Simulation summary

1. Pb₄SSe₂Te in R3m, No. 160: HSE06 (remark: doubtful) mean electron mass 0.15 electron masses